First-principles data

Compound & Space group & Functional & Exfoliation energy (E$_{exf}$) [meV/Å²] & E$_{exfoliation}$ [meV atom⁻¹] & E$_{exf}$ (unrelaxed layer) [meV/Å²] & Exfoliation energy from a more stable stacking [meV/Å²] & Monolayer density of states at the Fermi level [per eV per atom] \\
\hline
Na$_8$UO$_6$ & R$\bar{3}$ & r2SCAN+rVV10 & 39.6 & 77 & 47.8 & 40.6 & 0.36 \\